ZB GaN containing 33.3% magnesium and 16.7% niobium (cation basis), fully relaxed, single Ga$_{24}$Mg$_{16}$Nb$_{8}$N$_{48}$ SQS by HSE06 on r²SCAN+rVV10 geometries (remark: not checked against measurements) => energy relative to the wurtzite phase 62.6 meV per formula unit
lanthanum-doped Ga$_{0.75}$Sc$_{0.25}$N, rocksalt phase, doping level 8.33% of cation sites, fully relaxed, single Ga$_{32}$Sc$_{12}$La$_{4}$N$_{48}$ SQS by DFT (PBEsol) (remark: the same calculation in r2SCAN+rVV10 missed its lab check) => energy relative to the wurtzite phase 390.9 meV per formula unit
zinc-blende AlN co-doped with 8.33% Zn on the cation sublattice and 8.33% O on the anion sublattice, fully relaxed, single Al$_{44}$Zn$_{4}$N$_{44}$O$_{4}$ SQS by HSE06 on r²SCAN+rVV10 geometries (remark: not checked against measurements) => energy relative to the wurtzite phase 40.7 meV per formula unit
Lu-doped zinc-blende GaN (25% of cations replaced), fully relaxed, single Ga$_{36}$Lu$_{12}$N$_{48}$ SQS by DFT (PBEsol) (remark: not checked against measurements) => energy relative to the wurtzite phase 57.2 meV per formula unit
layered hexagonal phase of GaN with a scandium cation fraction of 25%, constrained to stay flat, fully relaxed, single Ga$_{36}$Sc$_{12}$N$_{48}$ SQS by DFT-LDA (remark: not checked against measurements) => energy relative to the wurtzite phase 252.1 meV per formula unit
layered hexagonal phase of Al$_{0.75}$Sc$_{0.25}$N with a boron cation fraction of 12.5%, constrained to stay flat, fully relaxed, single Al$_{30}$Sc$_{12}$B$_{6}$N$_{48}$ SQS by HSE06 on r²SCAN+rVV10 geometries (remark: not checked against measurements) => energy relative to the wurtzite phase 193.4 meV per formula unit
zinc blende AlN with Ga on 33.3% of the cation sites, stress-free, one quasi-random Al32Ga16N48 cell by HSE06 on r²SCAN+rVV10 geometries (remark: not checked against measurements) => energy relative to the wurtzite phase 35.1 meV per formula unit
Er-doped zinc-blende GaN (16.7% of cations replaced), fully relaxed, single Ga$_{40}$Er$_{8}$N$_{48}$ SQS by DFT-LDA (remark: not checked against measurements) => energy relative to the wurtzite phase 39.3 meV per formula unit
Ca/Hf co-doped rocksalt Al$_{0.67}$Sc$_{0.33}$N with 2.08% Ca and 2.08% Hf on the cation sites, fully relaxed, single Al$_{30}$Sc$_{16}$HfCaN$_{48}$ SQS by HSE06 on r²SCAN+rVV10 geometries (remark: the same calculation in r2SCAN+rVV10 missed its lab check) => energy relative to the wurtzite phase 117.5 meV per formula unit
zinc-blende Al$_{0.67}$Sc$_{0.33}$N co-doped with 2.08% Ca on the cation sublattice and 2.08% O on the anion sublattice, fully relaxed, single Al$_{31}$Sc$_{16}$CaN$_{47}$O SQS by DFT (PBEsol) (remark: not checked against measurements) => energy relative to the wurtzite phase 110.7 meV per formula unit
Y-doped zinc-blende GaN (4.17% of cations replaced), fully relaxed, single Ga$_{46}$Y$_{2}$N$_{48}$ SQS by DFT (PBEsol) (remark: not checked against measurements) => energy relative to the wurtzite phase 17.7 meV per formula unit
beryllium-doped ZnO, rocksalt phase, doping level 8.33% of cation sites, fully relaxed, single Zn$_{44}$Be$_{4}$O$_{48}$ SQS by DFT-LDA (remark: the same calculation in r2SCAN+rVV10 missed its lab check) => energy relative to the wurtzite phase 279.0 meV per formula unit
yttrium-doped Al$_{0.75}$Sc$_{0.25}$N, rocksalt phase, doping level 4.17% of cation sites, fully relaxed, single Al$_{34}$Sc$_{12}$Y$_{2}$N$_{48}$ SQS by r2SCAN meta-GGA (remark: the same calculation in r2SCAN+rVV10 missed its lab check) => energy relative to the wurtzite phase 237.0 meV per formula unit
layered hexagonal (held flat) AlN with Y on 8.33% of the cation sites, with the dopants filling whole columns along c, stress-free, Al44Y4N48 cell by DFT-LDA (remark: not checked against measurements) => energy relative to the wurtzite phase 242.9 meV per formula unit
planar-constrained hexagonal h-GaN with 4.17% of the cations replaced by Li and 8.33% by Zr, fully relaxed, single Ga$_{42}$Zr$_{4}$Li$_{2}$N$_{48}$ SQS by DFT (PBEsol) (remark: not checked against measurements) => energy relative to the wurtzite phase 342.3 meV per formula unit
Zn/Si co-doped rocksalt GaN with 8.33% Zn and 8.33% Si on the cation sites, fully relaxed, single Ga$_{40}$Zn$_{4}$Si$_{4}$N$_{48}$ SQS by r²SCAN+rVV10 (remark: this method missed its lab check) => energy relative to the wurtzite phase 842.2 meV per formula unit